Computed values

harmonic transition-state theory on rev-vdW-DF2 run on surface reaction Al(CH2CHCH2)I2_ads → Al(CH2CHCH2)I_ads + I_ads on NiAl(110), Al/Ni termination (remark: this method missed its lab check on barriers; a bond is so stretched that an adsorbate may be little more than its pieces) finished: log10 k_fwd (s⁻¹) at 200 °C = 10.4, log10 k_fwd (s⁻¹) at 300 °C = 10.7, log10 k_fwd (s⁻¹) at 400 °C = 10.9
harmonic transition-state theory on optB88-vdW//rev-vdW-DF2 run on reaction Al(N(CH3)2)(Cp)* → Al(N(CH3)2)* + (Cp)* on Al-terminated θ-CuAl2(001) (remark: the same calculation in rev-vdW-DF2 missed its lab check on barriers) finished: log10 k_fwd (s⁻¹) at 200 °C = 5.2, log10 k_fwd (s⁻¹) at 300 °C = 6.4, log10 k_fwd (s⁻¹) at 400 °C = 7.3, log10 of the reverse rate coefficient in s⁻¹ per surface site at 300 °C, for unit coverages of the reacting species = 9.0
harmonic transition-state theory on rev-vdW-DF2 run on H transfer to the surface, AlH3(N(CH3)3)* → AlH2(N(CH3)3)* + H*, on Al-terminated RuAl(100) (remark: this method missed its lab check on barriers) finished: log10 k_fwd (s⁻¹) at 200 °C = 4.6, log10 k_fwd (s⁻¹) at 300 °C = 6.1, log10 k_fwd (s⁻¹) at 400 °C = 7.2, log10 of the reverse rate coefficient in s⁻¹ per surface site at 300 °C, for unit coverages of the reacting species = 11.2, log10 of the reaction probability per gas-surface collision at 300 °C = 0.0
harmonic transition-state theory on rev-vdW-DF2 run on reaction HI* + Br* → HBr* + I* on Mo(110) precovered with 6.2 I per nm², in-plane cell area 1.12 nm² (remark: this method missed its lab check on clean surfaces' barriers; only an estimate, as no saddle converged) finished: log10 of the forward rate constant in site⁻¹ s⁻¹ at 200 °C and unit coverages = -5.2, log10 of the forward rate constant in site⁻¹ s⁻¹ at 300 °C and unit coverages = -2.1, log10 of the forward rate constant in site⁻¹ s⁻¹ at 400 °C and unit coverages = 0.0, log10 of the reverse rate coefficient in s⁻¹ per surface site at 300 °C, for unit coverages of the reacting species = -2.1
harmonic transition-state theory on optB88-vdW//rev-vdW-DF2 run on the reaction SiH3N(CH3)2* → N(CH3)2* + SiH3* on Si-terminated TaSi2(10-12) (remark: the same calculation in rev-vdW-DF2 missed its lab check on barriers; the saddle has no imaginary mode on a rigid slab) finished: log10 k_fwd (s⁻¹) at 200 °C = 10.4, log10 k_fwd (s⁻¹) at 300 °C = 10.8, log10 k_fwd (s⁻¹) at 400 °C = 11.2, log10 of the reverse rate coefficient in s⁻¹ per surface site at 300 °C, for unit coverages of the reacting species = 7.4, log10 of the reaction probability per gas-surface collision at 300 °C = 0.0
harmonic transition-state theory on r2SCAN+rVV10//rev-vdW-DF2 run on surface reaction Ti(NH2)F2_ads → Ti(NH)F2_ads + H_ads on TiN(100), N/Ti termination (remark: the same calculation in rev-vdW-DF2 missed its lab check on barriers) finished: log10 k_fwd (s⁻¹) at 200 °C = 3.0, log10 k_fwd (s⁻¹) at 300 °C = 4.7, log10 k_fwd (s⁻¹) at 400 °C = 5.9, log10 of the reverse rate coefficient in s⁻¹ per surface site at 300 °C, for unit coverages of the reacting species = 6.8
harmonic transition-state theory on optB88-vdW//rev-vdW-DF2 run on reaction SiH* → H* + Si* on Si-terminated ZrSi2(021) (axes c < a < b) (remark: the same calculation in rev-vdW-DF2 missed its lab check on barriers) finished: log10 k_fwd (s⁻¹) at 200 °C = 8.2, log10 k_fwd (s⁻¹) at 300 °C = 9.1, log10 k_fwd (s⁻¹) at 400 °C = 9.7, log10 of the reverse rate coefficient in s⁻¹ per surface site at 300 °C, for unit coverages of the reacting species = 7.0
harmonic transition-state theory on optB88-vdW//rev-vdW-DF2 run on Al(CH3)3Cl(a) → Al(CH3)2Cl(a) + CH3(a) on the rhodium (211) surface (remark: the same calculation in rev-vdW-DF2 missed its lab check on barriers; a pose with a barely broken bond is lower) finished: log10 k_fwd (s⁻¹) at 200 °C = 12.6, log10 k_fwd (s⁻¹) at 300 °C = 12.7, log10 k_fwd (s⁻¹) at 400 °C = 12.8
harmonic transition-state theory on rev-vdW-DF2 run on WO2F* dissociation to WOF* + O* at the (110) surface of tungsten (remark: this method missed its lab check on barriers) finished: log10 k_fwd (s⁻¹) at 200 °C = 11.9, log10 k_fwd (s⁻¹) at 300 °C = 12.0, log10 k_fwd (s⁻¹) at 400 °C = 12.2, log10 of the reverse rate coefficient in s⁻¹ per surface site at 300 °C, for unit coverages of the reacting species = 6.0
harmonic transition-state theory on optB88-vdW//rev-vdW-DF2 run on Ru(CO)2(a) → Ru(CO)(a) + CO(a) on the ruthenium (10-15) surface (remark: the same calculation in rev-vdW-DF2 missed its lab check on barriers) finished: log10 k_fwd (s⁻¹) at 200 °C = 12.1, log10 k_fwd (s⁻¹) at 300 °C = 12.2, log10 k_fwd (s⁻¹) at 400 °C = 12.2, log10 of the reverse rate coefficient in s⁻¹ per surface site at 300 °C, for unit coverages of the reacting species = 11.6
harmonic transition-state theory on RPBE//rev-vdW-DF2 run on the reaction CH2NC* → CH2* + CN* on Ni/Si-terminated NiSi(111) (remark: the surface itself rearranges) finished: log10 k_fwd (s⁻¹) at 200 °C = -1.5, log10 k_fwd (s⁻¹) at 300 °C = 1.2, log10 k_fwd (s⁻¹) at 400 °C = 3.1, log10 of the reverse rate coefficient in s⁻¹ per surface site at 300 °C, for unit coverages of the reacting species = -5.6
harmonic transition-state theory on optB88-vdW//rev-vdW-DF2 run on cleavage of hydrogen from surface-bound Ta(C2H5)F4, with Ta(C2H4)F4 and H both staying adsorbed, on Al3Ta(110) terminated by aluminum (remark: the same calculation in rev-vdW-DF2 missed its lab check on barriers; the barrier may be too low, as DFT didn't follow the whole path) finished: log10 k_fwd (s⁻¹) at 200 °C = 5.1, log10 k_fwd (s⁻¹) at 300 °C = 6.4, log10 k_fwd (s⁻¹) at 400 °C = 7.3, log10 of the reverse rate coefficient in s⁻¹ per surface site at 300 °C, for unit coverages of the reacting species = 8.5
harmonic transition-state theory on r2SCAN+rVV10//rev-vdW-DF2 run on IrF6* → IrF5* + F* on Ir(111) precovered with 5.8 NH/nm², in-plane cell area 1.03 nm² (remark: the same calculation in rev-vdW-DF2 missed its lab check on clean surfaces' barriers; the layer rearranges into a higher form than its reference, and a lower one may exist; may be too fast, as any rise to the separated fragments isn't counted) finished: log10 k_fwd (s⁻¹) at 200 °C = 6.8, log10 k_fwd (s⁻¹) at 300 °C = 7.8, log10 k_fwd (s⁻¹) at 400 °C = 8.5, log10 of the reactive sticking coefficient at 300 °C, neglecting site blocking by the layer = 0.0
harmonic transition-state theory on r2SCAN+rVV10//rev-vdW-DF2 run on surface reaction AlClF2_ads → AlClF_ads + F_ads on CoAl(110), Al/Co termination (remark: the same calculation in rev-vdW-DF2 missed its lab check on barriers; the slab's lower magnetic state isn't used) finished: log10 k_fwd (s⁻¹) at 200 °C = 5.0, log10 k_fwd (s⁻¹) at 300 °C = 6.4, log10 k_fwd (s⁻¹) at 400 °C = 7.4, log10 of the reverse rate coefficient in s⁻¹ per surface site at 300 °C, for unit coverages of the reacting species = 10.2, log10 of the reaction probability per gas-surface collision at 300 °C = 0.0
harmonic transition-state theory on rev-vdW-DF2 run on dissociation of adsorbed AlH(CH3)2Br into adsorbed AlH(CH3)Br and CH3 on the Al-terminated Al3Ti(110) surface (remark: this method missed its lab check on barriers; the saddle is mainly another motion than the bond's breaking) finished: log10 k_fwd (s⁻¹) at 200 °C = 10.2, log10 k_fwd (s⁻¹) at 300 °C = 10.6, log10 k_fwd (s⁻¹) at 400 °C = 10.9, log10 of the reverse rate coefficient in s⁻¹ per surface site at 300 °C, for unit coverages of the reacting species = 8.8
harmonic transition-state theory on RPBE//rev-vdW-DF2 run on the reaction CH3CHCH2* → CH3CHCH* + H* on Al/Sc-terminated Al3Sc(111) finished: log10 k_fwd (s⁻¹) at 200 °C = 4.4, log10 k_fwd (s⁻¹) at 300 °C = 5.9, log10 k_fwd (s⁻¹) at 400 °C = 7.1, log10 of the reverse rate coefficient in s⁻¹ per surface site at 300 °C, for unit coverages of the reacting species = 3.7, log10 of the reaction probability per gas-surface collision at 300 °C = -12.1
harmonic transition-state theory on RPBE//rev-vdW-DF2 run on surface reaction CH* → C* + H* over the Si-terminated (110) plane of Mo5Si3 finished: log10 k_fwd (s⁻¹) at 200 °C = -2.8, log10 k_fwd (s⁻¹) at 300 °C = 0.0, log10 k_fwd (s⁻¹) at 400 °C = 1.9, log10 of the reverse rate coefficient in s⁻¹ per surface site at 300 °C, for unit coverages of the reacting species = 5.5
harmonic transition-state theory on RPBE//rev-vdW-DF2 run on breakup of surface-bound CH3NH into surface-bound CH3N and H fragments on (021)-oriented, Si-terminated C49 TiSi2 (crystal axes chosen so that a < c < b) finished: log10 k_fwd (s⁻¹) at 200 °C = 1.5, log10 k_fwd (s⁻¹) at 300 °C = 3.6, log10 k_fwd (s⁻¹) at 400 °C = 5.0, log10 of the reverse rate coefficient in s⁻¹ per surface site at 300 °C, for unit coverages of the reacting species = 4.2
harmonic transition-state theory on r2SCAN+rVV10//rev-vdW-DF2 run on elementary step Ni(cyclo[CCHCHCHCH])(CH2CHCH2)(ads) → Ni(CH2CHCH2)(ads) + cyclo[CCHCHCHCH](ads) on the Ni(111) surface (remark: the same calculation in rev-vdW-DF2 missed its lab check on barriers; no saddle, and the path may rise further) finished: log10 k_fwd (s⁻¹) at 200 °C = 3.0, log10 k_fwd (s⁻¹) at 300 °C = 5.0, log10 k_fwd (s⁻¹) at 400 °C = 6.4, log10 of the reverse rate coefficient in s⁻¹ per surface site at 300 °C, for unit coverages of the reacting species = 13.1
harmonic transition-state theory on RPBE//rev-vdW-DF2 run on the reaction CH3CH* → CH2CH* + H* on Al-terminated γ-TiAl(110) finished: log10 k_fwd (s⁻¹) at 200 °C = 1.2, log10 k_fwd (s⁻¹) at 300 °C = 3.2, log10 k_fwd (s⁻¹) at 400 °C = 4.6, log10 of the reverse rate coefficient in s⁻¹ per surface site at 300 °C, for unit coverages of the reacting species = 4.0
harmonic transition-state theory on optB88-vdW//rev-vdW-DF2 run on reaction Ta(N(CH3)2)5(NH)* → Ta(N(CH3)2)4(NH)* + N(CH3)2* on N-terminated ε-TaN(10-11) (remark: the same calculation in rev-vdW-DF2 missed its lab check on barriers) finished: log10 k_fwd (s⁻¹) at 200 °C = 6.7, log10 k_fwd (s⁻¹) at 300 °C = 7.9, log10 k_fwd (s⁻¹) at 400 °C = 8.7, log10 of the reverse rate coefficient in s⁻¹ per surface site at 300 °C, for unit coverages of the reacting species = -19.1
harmonic transition-state theory on r2SCAN+rVV10//rev-vdW-DF2 run on AlH3* dissociation to AlH2* + H* at the (111) surface of copper (remark: the same calculation in rev-vdW-DF2 missed its lab check on barriers) finished: log10 k_fwd (s⁻¹) at 200 °C = 13.0, log10 k_fwd (s⁻¹) at 300 °C = 13.0, log10 k_fwd (s⁻¹) at 400 °C = 13.0, log10 of the reverse rate coefficient in s⁻¹ per surface site at 300 °C, for unit coverages of the reacting species = 12.1, log10 of the reaction probability per gas-surface collision at 300 °C = 0.0
harmonic transition-state theory on RPBE//rev-vdW-DF2 run on the reaction Mo((CH3)3CNH)(NH3)* → Mo((CH3)3CN)(NH3)* + H* on Mo/N-terminated β-Mo2N(001) (remark: the program warned about an electronic state; the barrier may be too low, as DFT didn't follow the whole path) finished: log10 k_fwd (s⁻¹) at 200 °C = 2.8, log10 k_fwd (s⁻¹) at 300 °C = 4.7, log10 k_fwd (s⁻¹) at 400 °C = 6.0, log10 of the reverse rate coefficient in s⁻¹ per surface site at 300 °C, for unit coverages of the reacting species = 2.6
harmonic transition-state theory on rev-vdW-DF2 run on cleavage of iodine from surface-bound MoI2, with MoI and I both staying adsorbed, on Mo3Si(110) terminated by silicon (remark: this method missed its lab check on barriers) finished: log10 k_fwd (s⁻¹) at 200 °C = 7.4, log10 k_fwd (s⁻¹) at 300 °C = 8.3, log10 k_fwd (s⁻¹) at 400 °C = 9.0, log10 of the reverse rate coefficient in s⁻¹ per surface site at 300 °C, for unit coverages of the reacting species = 12.1
harmonic transition-state theory on RPBE//rev-vdW-DF2 run on surface reaction IrH(PF3)3_ads → Ir(PF3)3_ads + H_ads on IrAl(110), Al/Ir termination finished: log10 k_fwd (s⁻¹) at 200 °C = 12.9, log10 k_fwd (s⁻¹) at 300 °C = 12.9, log10 k_fwd (s⁻¹) at 400 °C = 13.0, log10 of the reverse rate coefficient in s⁻¹ per surface site at 300 °C, for unit coverages of the reacting species = 10.0
harmonic transition-state theory on r2SCAN+rVV10//rev-vdW-DF2 run on cleavage of hydrogen from surface-bound SiHCl3, with SiCl3 and H both staying adsorbed, on NiSi2(111) terminated by silicon (remark: the same calculation in rev-vdW-DF2 missed its lab check on barriers) finished: log10 k_fwd (s⁻¹) at 200 °C = 6.4, log10 k_fwd (s⁻¹) at 300 °C = 7.4, log10 k_fwd (s⁻¹) at 400 °C = 8.1, log10 of the reverse rate coefficient in s⁻¹ per surface site at 300 °C, for unit coverages of the reacting species = -0.7, log10 of the reaction probability per gas-surface collision at 300 °C = -5.3
harmonic transition-state theory on r2SCAN+rVV10//rev-vdW-DF2 run on the reaction CH3CHC* → CH2CHC* + H* on Co(0001) (remark: the same calculation in rev-vdW-DF2 missed its lab check on barriers) finished: log10 k_fwd (s⁻¹) at 200 °C = 3.6, log10 k_fwd (s⁻¹) at 300 °C = 5.1, log10 k_fwd (s⁻¹) at 400 °C = 6.3, log10 of the reverse rate coefficient in s⁻¹ per surface site at 300 °C, for unit coverages of the reacting species = 3.5
harmonic transition-state theory on r2SCAN+rVV10//rev-vdW-DF2 run on surface reaction CCCCC_ads → CCC_ads + C2_ads on tetragonal MoSi2(112), Si termination (remark: the same calculation in rev-vdW-DF2 missed its lab check on barriers; the surface itself rearranges) finished: log10 k_fwd (s⁻¹) at 200 °C = -9.1, log10 k_fwd (s⁻¹) at 300 °C = -5.1, log10 k_fwd (s⁻¹) at 400 °C = -2.3, log10 of the reverse rate coefficient in s⁻¹ per surface site at 300 °C, for unit coverages of the reacting species = -0.5
harmonic transition-state theory on rev-vdW-DF2 run on H2O* → OH* + H* on the Sc/Si-terminated ScSi(010) surface (lattice constants c < a < b) (remark: this method missed its lab check on barriers) finished: log10 k_fwd (s⁻¹) at 200 °C = 8.8, log10 k_fwd (s⁻¹) at 300 °C = 9.5, log10 k_fwd (s⁻¹) at 400 °C = 9.9, log10 of the reverse rate coefficient in s⁻¹ per surface site at 300 °C, for unit coverages of the reacting species = -2.3, log10 of the reaction probability per gas-surface collision at 300 °C = 0.0